DFT results

GFN1-xTB (tight binding) predicts that Nb1 Se8 Ti1 W2 [P-6m2, No. 187] (remark: doubtful: it relaxed to a cell whose proportions differ from the given one's by over 8%) has a density of states within about 0.4 eV of the Fermi level of 0.560 states/eV per atom.
r²SCAN predicts that C5 Mo1 W4 [P-6m2, No. 187] has a density of states within about 0.4 eV of the Fermi level of 0.162 states/eV per atom.